compound, space group, system, functional, remark, result
monoclinic ZrO2, P21/c, "F on O's site, charge 0, spin 1/2, on the O site with 3 Zr at a mean 2.09 Å, about C1 symmetry, nucleus: Zr with 7 O at 2.08 to 2.27 Å, 3.25 Å from the atom with the most spin", PBEsol on HSE06 geometries, not checked against measurements, quadrupole interaction constant eQV_zz/h for zirconium-91 -15.4 MHz
monoclinic HfZrO₄ (HZO), "Pc, no. 7", "Hf monovacancy (V_Hf), polar orthorhombic phase, Hf and Zr in alternate (001) planes, charge -1, spin 1/2, about C1 symmetry, nucleus: Zr with 7 O at 2.07 to 2.42 Å, 3.26 Å from the atom with the most spin", PBEsol on HSE06 geometries, the state is in doubt, quadrupole interaction constant eQV_zz/h for zirconium-91 -53.9 MHz; spin density integrated over the atom's Voronoi cell -0.003 electrons